Crystal, Symmetry, Functional, Result
Sc6Ge2SbTe3, C2/m, r²SCAN, "electrons per atom (filled shells, Sc 3d) 1.8; band centre from the Fermi level (filled shells, Sc 3d) -2.52 eV; electrons per atom (filled shells, Ge 4s) 1.5; band centre from the Fermi level (filled shells, Ge 4s) -8.49 eV; electrons per atom (filled shells, Ge 4p) 3.5; band centre from the Fermi level (filled shells, Ge 4p) -2.05 eV"
monoclinic C15H18O5S2, No. 9, r2SCAN+rVV10, electron mass (at 3° from [10−1]) 7.0 m_e; electron mass (at 15° from [101]) 16 m_e
orthorhombic K2AuVSe4, No. 70, r2SCAN+rVV10, "electrons per atom (filled shells, K 3p) 6.0; band centre from the valence band top (filled shells, K 3p) -13.82 eV; electrons per atom (filled shells, Au 5d) 9.5; band centre from the valence band top (filled shells, Au 5d) -3.98 eV; electrons per atom (filled shells, V 3d) 3.8; band centre from the valence band top (filled shells, V 3d) -2.44 eV"
rhombohedral Ti2Co3Si2, No. 160, r²SCAN, resistivity times mean free path along worst axis 31.2 ×10⁻¹⁶ Ω m²; spin polarisation of current 100 %
monoclinic Cu2Ti3O8, No. 12, r²SCAN, Neel temperature 19 K; mean field temperature 37 K; Curie Weiss temperature -48 K; magnon bandwidth 18 meV; fastest magnon speed 6.0 km/s; slowest magnon speed 4.0 km/s
tetragonal Sr2MgPt3Sb4, No. 115, r²SCAN, field gradient Vzz (Sr) 2.11 ×10²¹ V/m²; field gradient's asymmetry (Sr) 0.30; quadrupole coupling size (Sr) 15.6 MHz; highest NQR line (Sr) 2.58 MHz; field gradient Vzz (Mg) -0.56 ×10²¹ V/m²; field gradient's asymmetry (Mg) 0.00
monoclinic MgRh2Zn3, No. 11, r²SCAN, interband ε2 (0.5 eV) 58; interband ε2 (0.75 eV) 27; interband ε2 (1 eV) 27; interband ε2 (1.25 eV) 29; interband ε2 (1.5 eV) 25; interband ε2 (2 eV) 19
rhombohedral YAu3Zn3, No. 148, r²SCAN, states at the Fermi level 0.27 per eV per atom